Simulation summary

Task: estimate the r2SCAN meta-GGA result for the (01-11) surface of CsK2Sc(PO4)2 (P-3m1) (ending in half a plane of CsO2 over K).
Answer: position of filled surface states above the valence band edge 0.47 eV and azimuthally averaged tensile surface stress 1.4 N/m

Task: estimate the r2SCAN meta-GGA result for BaN8OSi6(110) (Imm2) (top layer a half-occupied layer of Ba, then N).
Answer: position of filled surface states above the valence band edge 0.24 eV, empty surface state depth below EC 1.24 eV and azimuthally averaged tensile surface stress -0.4 N/m

Task: estimate the r2SCAN meta-GGA result for silver indium diphosphate(100) (P21/c) (top layer O, then O and P).
Answer: position of filled surface states above the valence band edge 0.46 eV and azimuthally averaged tensile surface stress 0.7 N/m

Q: What does r2SCAN meta-GGA give for the (10-14) surface of CaZrO3 (R-3c) (ending in O over CaZrO)?
A: The position of filled surface states above the valence band edge is 0.15 eV and the azimuthally averaged tensile surface stress is 0.5 N/m.

Task: estimate the r2SCAN+U result for α-sodium ferrite(10-11) (R-3m) (top layer a half-occupied layer of Na, then O).
Answer: position of filled surface states above the valence band edge 0.78 eV and azimuthally averaged tensile surface stress 1.1 N/m

Task: estimate the r2SCAN meta-GGA result for CuORb(001) (I4/mmm) (top layer CuORb, then CuORb).
Answer: position of filled surface states above the valence band edge 0.38 eV and azimuthally averaged tensile surface stress 0.3 N/m

Q: What does r2SCAN+rVV10 give for AsBBa3S7(102) (Pnma) (top layer 2 S, then Ba2S2)?
A: The position of filled surface states above the valence band edge is 1.02 eV, the empty surface state depth below EC is 0.28 eV and the azimuthally averaged tensile surface stress is -0.2 N/m.

Q: What does r2SCAN meta-GGA give for strontium zinc niobate(10-11) (P-3m1) (top layer a half-occupied layer of ZnO2, then SrO)?
A: The position of filled surface states above the valence band edge is 0.27 eV, the empty surface state depth below EC is 0.13 eV and the azimuthally averaged tensile surface stress is 0.2 N/m.